spinel magnesium gallate [Fd-3m] | DFT (r2SCAN) | frequency of the highest optical mode at Γ in the computed cell 706.5 cm⁻¹
InAl2As2Sb [Imm2] | DFT (r2SCAN) | frequency of the highest optical mode at Γ in the computed cell 356.7 cm⁻¹
Ir2SeSF2 [Pm] | PET-MAD-S 1.6+D3(BJ) (machine-learned potential) | frequency of the highest optical mode at Γ in the computed cell 417.6 cm⁻¹ | mixing enthalpy with respect to R3m IrSF and R3m IrSeF -1.611 meV per atom
cubic strontium fluoride [Fm-3m] | DFT (PBEsol) | frequency of the highest optical mode at Γ in the computed cell 350.8 cm⁻¹
Sr4BrCl3I4 [P1] | rVV10 | frequency of the highest optical mode at Γ in the computed cell 187.9 cm⁻¹ | m_h* (harmonic average over directions) 1.007 mₑ
GaBN2 [Pmc21] | DFT (PBEsol) | frequency of the highest optical mode at Γ in the computed cell 999.2 cm⁻¹ | mixing enthalpy with respect to P63mc GaN and P63mc BN 229.3 meV per atom
TiAgIn [F-43m] | WC | frequency of the highest optical mode at Γ in the computed cell 227.0 cm⁻¹
Ag5Au [Pmmm] | PET-OMat-S (machine-learned potential) | frequency of the highest optical mode at Γ in the computed cell 153.0 cm⁻¹